First-principles data

We ran SevenNet-l3i5 (machine-learned potential) on AgCuF₆ in R-3, rhombohedral and found that its lowest zone-centre optic mode frequency (negative when imaginary) is 36.19 cm^-1.
We ran GGA-PBEsol on W₄BC in P2/c, monoclinic (-1.5% biaxial strain in the (100) plane) and found that its average volume per atom is 12 A^3/atom.
We ran PET-OMat-S (machine-learned potential) on LuFeSi in I4/mmm and found that its Debye characteristic temperature from elastic data is 340.9 K.
When LiMgSeH in R-3m, rhombohedral is calculated with r2SCAN+rVV10 (remark: doubtful: it includes the strain energy of another functional's geometry), the ΔE_f is -0.9 eV per atom.